Computed values

When cubic boron arsenide(211) surface is calculated with PBEsol (remark: may be polar), the surface energy per unit area is 1.91 J/m^2.